Calculated properties

We ran DFT (r2SCAN) on intermetallic PdCu₄Al₂ (I4/mmm) and found that its bulk resistivity times mean free path along the axis where the product is largest is 10.2 ×10⁻¹⁶ Ω m².

We ran DFT (r2SCAN) on intermetallic Y₆PdZn₅ (Immm) and found that its elastic shear modulus is 36.3 GPa, its E is 92.8 GPa, its Poisson coefficient is 0.28, its D_calc is 5.98 g/cm^3, its bulk modulus is 69.8 GPa and its universal anisotropy factor AU is 0.27.

We ran DFT (r2SCAN) on intermetallic Mg₃PdAg₂ (P4/mmm) and found that its bulk resistivity times mean free path along the axis where the product is largest is 11.3 ×10⁻¹⁶ Ω m².

When Y3RhPt8 (R3m) is calculated with DFT (r2SCAN), the 4d orbital population per Y atom (occupied states) is 2.0, the occupied Y 4d band center relative to the Fermi level is -3.12 eV, the 4d orbital population per Rh atom (occupied states) is 8.4, the occupied Rh 4d band center relative to the Fermi level is -1.54 eV, the 5d orbital population per Pt atom (occupied states) is 8.9 and the occupied Pt 5d band center relative to the Fermi level is -3.57 eV.

When the strontium palladium aluminum silicide Sr₂Pd₃AlSi₄ (P4̄m2) is calculated with DFT (r2SCAN), the bulk resistivity times mean free path along the axis where the product is largest is 30.7 ×10⁻¹⁶ Ω m².

When SrErIO₆ (P3̄1c) is calculated with DFT (r2SCAN), the cell volume per atom is 15 Å3/atom.

When Y3TiPt12 (P4/mmm) is calculated with DFT (r2SCAN), the formation energy from the elements is -1.0 eV atom⁻¹.

We ran r²SCAN+U on MnAsO₄ (Pnma) and found that its largest spin magnetic moment in an atom-centered sphere is 3.30 μ_B and its total energy of the lowest non-AM ordering minus that of the lowest AM ordering is -2.3 meV per magnetic atom.